1. amorphous oxide of In and Ga in the atomic ratio 2:1, Ga atom (bonded to 5 O; 3.33 Å from the defect) at an O vacancy holding one H (charge +1; as H on metal; the missing O was bonded to 1 In and 2 Ga; nearest metals In at 1.6 Å, Ga at 1.9 Å, Ga at 3.2 Å, In at 3.2 Å and Ga at 3.3 Å): r2SCAN (remark: such values missed their lab check; a learned potential made the glass; includes a lasting rearrangement of the glass) quadrupole coupling C_Q of ⁷¹Ga -17.4 MHz, field-gradient asymmetry η 0.49
2. ordered Hf₀.₅Zr₀.₅O₂ [Pc, monoclinic], N replacing O, at an O site coordinated by 2 Hf and 2 Zr (mean distance 2.19 Å), magnetic moment 0 μB in charge state +7 and 1 μB in charge state +6, metastable configuration in charge state +6: HISS (remark: it has rearranged away from the named sites; one charge is never the lowest (negative U); an unsure charge correction; a lower structure may be missing; such barriers missed their lab check, and real ones can be far lower) Marcus capture barrier (electron capture at charge +7) 0.17 eV
3. Ni(dmap)2 adsorbed on Al/Ni-terminated NiAl(110) precovered with 21.9 Ni per nm², 1.64 nm² cell, dmap: 1-dimethylamino-2-propoxide: RPBE//rev-vdW-DF2 (remark: the same calculation in rev-vdW-DF2 missed its lab check on clean surfaces; may include the slab's own magnetism) adsorption energy (negative if bound) -0.51 eV
4. gas-phase protolysis Ti(CH3)2Cp2 + HI → Ti(CH3)Cp2I + CH4: transition-state theory with Eckart tunneling on PBE0-D3(BJ)//ωB97X-D3(BJ) (remark: the same calculation in ωB97M-V missed its lab check on rates) log10 of the rate constant in cm³ molecule⁻¹ s⁻¹ (100 °C, high-pressure limit) -13.6, log10 of the rate constant in cm³ molecule⁻¹ s⁻¹ (200 °C, high-pressure limit) -13.8, log10 of the rate constant in cm³ molecule⁻¹ s⁻¹ (300 °C, high-pressure limit) -13.9, log10 of the rate constant in cm³ molecule⁻¹ s⁻¹ (400 °C, high-pressure limit) -14.0
5. NiSi [Pnma], dissolved Cd, rich limits set by the pure elements or spontaneous vacancies, ignoring other compounds: PBEsol on r2SCAN geometries (remark: not checked against measurements) equilibrium activation energy of diffusion as an interstitial, from its most stable site (Ni-rich) 5.12 eV, equilibrium activation energy of diffusion as an interstitial, from its most stable site (Si-rich) 3.94 eV
6. 4H-SiC, Mg replacing Si complexed with Mg replacing Si, 4H polytype, charge -1, spin 3/2, on the hexagonal site of Si and the quasi-cubic site of Si, about C1 symmetry, nucleus: C with 3 Si at 1.82 to 1.84 Å and 1 Mg at 2.10 Å, 3.21 Å from the atom with the most spin: PBEsol on HSE06 geometries isotropic ¹³C hyperfine coupling a 6.51 MHz, axial ¹³C hyperfine coupling b (A∥ = a + 2b) 5.27 MHz, net spin on the atom (in its Voronoi cell) 0.185 electrons
7. third intermediate (INT3) in the H₃PO₄-assisted aqueous hydrolysis of the Si-N bond of SiF₃-NHSiF₃, a silicon nitride cluster model, 3 further explicit waters, etchant at 1 mol/L, associative path; at this point: adduct: ωB97M-V/SMD//B3LYP-D4 Si-N Wiberg bond order (bond to the leaving group) 0.41, intrinsic atomic orbital charge on the central Si 1.95 e, intrinsic atomic orbital charge on the leaving N -0.98 e
8. hexagonal La₂O₃, Ni replacing La, total magnetic moment 1 μB for q = -2 and 0 μB for q = -3: r2SCAN (remark: it has rearranged away from the named sites; such values missed their lab check) relaxation energy (charge -2, from the geometry of charge -3) 1.20 eV, Huang Rhys factor (charge -2, from the geometry of charge -3) 43, effective phonon energy (charge -2, along the -2/-3 configuration coordinate) 23 meV, relaxation energy (charge -3, from the geometry of charge -2) 1.27 eV, Huang Rhys factor (charge -3, from the geometry of charge -2) 51, effective phonon energy (charge -3, along the -2/-3 configuration coordinate) 21 meV
9. amorphous Ga-Zn oxide (Ga:Zn = 2:1), O atom (bonded to 3 Ga; 2.84 Å from the defect) at an O vacancy holding one H (charge -1; as H on metal; the missing O was bonded to 2 Ga and 1 Zn; nearest metals Ga at 1.4 Å, Zn at 1.8 Å, Ga at 2.2 Å, Ga at 3.1 Å and Ga at 3.2 Å): LAK on r2SCAN geometries (remark: such values missed their lab check; a learned potential made the glass; metals trap two of the electrons) quadrupole coupling C_Q of ¹⁷O 5.89 MHz
10. gas-phase protolysis ScCp3 + N2H4 → Sc(NH2NH)Cp2 + CpH: PBE0-D3(BJ)//ωB97X-D3(BJ) (remark: the same calculation in ωB97M-V missed its lab check on activation energies) transition-state enthalpy at 298 K (relative to the separated reactants, singlet path, step 1 of 2) -9.4 kJ/mol
11. monoclinic HfO₂, C replacing O complexed with Ca replacing Hf, lowest-energy structure taken separately for each charge: r2SCAN (remark: not checked against measurements) transition level above valence band (0/-1) 2.66 eV, pressure coefficient of the transition level's height above the valence band (0/-1) 2 meV/GPa, pressure coefficient of the transition level's depth below the conduction band (0/-1) 3 meV/GPa
12. (100)-oriented W surface [Im-3m, cubic], unreconstructed surface: RPBE on rescaled PBEsol geometries (remark: not checked against measurements) surface energy 3.84 J/m²; vs experiment: W (Im-3m): mean surface energy 2.9 J/m² (crystal-vapor)